CH₃OH* → CH₃* + OH* on CO/Rh(211) (CO precoverage = 9.4 nm⁻²), supercell area of 1.07 nm² by harmonic transition-state theory on optB88-vdW//rev-vdW-DF2 (remark: the same calculation in rev-vdW-DF2 missed its lab check on clean surfaces' barriers) → log₁₀ of the forward rate constant k_f (s⁻¹) at 200 °C -8.0, log₁₀ of the forward rate constant k_f (s⁻¹) at 300 °C -4.4, log₁₀ of the forward rate constant k_f (s⁻¹) at 400 °C -1.8, log10(s_r) at 300 °C, with s_r the reactive sticking coefficient without blocking by the layer -15.4
the reaction CH3C(CH)OH* → CH3C(C)OH* + H* on Ir(100) by harmonic transition-state theory on rev-vdW-DF2 (remark: this method missed its lab check on barriers) → log₁₀ of the forward rate constant k_f (s⁻¹) at 200 °C 7.7, log₁₀ of the forward rate constant k_f (s⁻¹) at 300 °C 8.7, log₁₀ of the forward rate constant k_f (s⁻¹) at 400 °C 9.5, log10 k_b (s⁻¹ per site, unit coverages) at 300 °C 1.1
N₂H₄* → NH₂NH* + H* step on the (10-15) facet of Ru precovered with 0.6 p-cymene per nm², 1.69 nm² cell, cymene: p-cymene by harmonic transition-state theory on optB88-vdW//rev-vdW-DF2 (remark: the same calculation in rev-vdW-DF2 missed its lab check on clean surfaces' barriers; the search may have missed a lower arrangement of the layer) → log₁₀ of the forward rate constant k_f (s⁻¹) at 200 °C 8.3, log₁₀ of the forward rate constant k_f (s⁻¹) at 300 °C 9.1, log₁₀ of the forward rate constant k_f (s⁻¹) at 400 °C 9.8, log10 k_b (s⁻¹ per site, unit coverages) at 300 °C 5.0